DFT results

Within PBEsol+D3(BJ), Cd$_{2}$Ga$_{2}$O$_{5}$ in R3m (+1.8% shear, axes [0001] and [11-20]) is found to have a theoretical band gap E$_{g}$ of 0.0 eV.
Within HSE06, Na2Li2SrP2 in R-3m is found to have a theoretical band gap E$_{g}$ of 1.8 eV.
MgHfTiO$_{5}$ in Cmc2$_{1}$ (biaxially strained by +0.8% in the (001) plane) was studied in HSE06, where its theoretical band gap E$_{g}$ equals 4.9 eV.
Sn$_{3}$Bi$_{6}$SbAs$_{2}$ in C2/m was studied in PBEsol, where its theoretical band gap E$_{g}$ equals 0.0 eV.
CsAlAsH in P3m1 (biaxially strained by +2.4% in the (0001) plane) was studied in evGW@r2SCAN, where its theoretical band gap E$_{g}$ equals 3.2 eV.
SnGeCSi5 in P222 (-3% uniaxial strain along [001]) was studied in TASK, where its theoretical band gap E$_{g}$ equals 0.0 eV.
Ru$_{2}$Ir$_{4}$CoCu in C222 was studied in TM, where its theoretical band gap E$_{g}$ equals 0.0 eV.
CdMn$_{3}$Se$_{2}$Te$_{2}$ in R3m was studied in HSE06 (remark: not the ground state), where its theoretical band gap E$_{g}$ equals 0.9 eV.
Ge$_{2}$SnS$_{2}$Te in I4/mmm was studied in r2SCAN, where its theoretical band gap E$_{g}$ equals 0.0 eV.
Within PBEsol, GaAlPAs in Pmm2 is found to have a theoretical band gap E$_{g}$ of 1.1 eV.
In$_{2}$Al$_{4}$As$_{5}$Sb in P3m1 (pressurized to 2 GPa) was studied in PBEsol, where its theoretical band gap E$_{g}$ equals 0.5 eV.
Within WC, MoCo2Al in Fm-3m (spins up-up-down-down) is found to have a theoretical band gap E$_{g}$ of 0.0 eV.
Within HSE06+D3, PS$_{2}$ in C2 is found to have a theoretical band gap E$_{g}$ of 3.0 eV.
Hf$_{6}$P$_{2}$As in P-62m was studied in r2SCAN+SOC, where its theoretical band gap E$_{g}$ equals 0.0 eV.
Within LDA, Ge$_{2}$N$_{2}$O in Imm2 is found to have a theoretical band gap E$_{g}$ of 3.2 eV.
Within HSE06, Mg3Hg3Se4Te2 in P3m1 (at 2 GPa) is found to have a theoretical band gap E$_{g}$ of 0.4 eV.